Task: estimate the DFT-r2SCAN result for ZrTiSb in No. 139.
Answer: Bader volume averaged over Zr sites 17.4 Å3, Bader volume averaged over Ti sites 14.1 Å3 and Bader volume averaged over Sb sites 30.5 Å3

Q: What does DFT-r2SCAN give for Ba2InAl in No. 44?
A: The Bader volume averaged over Ba sites is 31.8 Å3, the Bader volume averaged over In sites is 43.8 Å3 and the Bader volume averaged over Al sites is 34.6 Å3.

Q: What does r2SCAN+U give for PbFe2(SeO3)4 in No. 1?
A: The Bader volume averaged over Pb sites is 22.8 Å3, the Bader volume averaged over Fe sites is 7.6 Å3, the Bader volume averaged over Se sites is 15.2 Å3 and the Bader volume averaged over O sites is 14.5 Å3.

Q: What does r2SCAN+rVV10 give for C9H9NO4 in P-1?
A: The Bader volume averaged over C sites is 9.1 Å3, the Bader volume averaged over H sites is 5.8 Å3, the Bader volume averaged over O sites is 16.0 Å3 and the Bader volume averaged over N sites is 6.8 Å3.

Q: What does DFT-r2SCAN give for MgAg2Sn in No. 123?
A: The Bader volume averaged over Mg sites is 6.3 Å3, the Bader volume averaged over Ag sites is 24.0 Å3 and the Bader volume averaged over Sn sites is 24.6 Å3.

Q: What does r2SCAN+rVV10 give for Cs2InGaBr6 in No. 225?
A: The Bader volume averaged over Cs sites is 40.5 Å3, the Bader volume averaged over In sites is 15.4 Å3, the Bader volume averaged over Ga sites is 19.4 Å3 and the Bader volume averaged over Br sites is 38.5 Å3.

Q: What does DFT-r2SCAN give for Ni6AlSn in No. 123?
A: The Bader volume averaged over Ni sites is 12.4 Å3, the Bader volume averaged over Al sites is 5.2 Å3 and the Bader volume averaged over Sn sites is 14.6 Å3.

Task: estimate the DFT-r2SCAN result for Y3MgNi14 in No. 160.
Answer: Bader volume averaged over Y sites 14.1 Å3, Bader volume averaged over Mg sites 5.9 Å3 and Bader volume averaged over Ni sites 13.9 Å3